Q: What does ωB97X-D3(BJ) give for gaseous Ni(CO)2(NCMe)⁺ (doublet, rearranged, cation of: (acetonitrile)dicarbonylnickel)?
A: The shortest Ni-C distance is 1.916 Å and the Ni-N distance is 1.942 Å.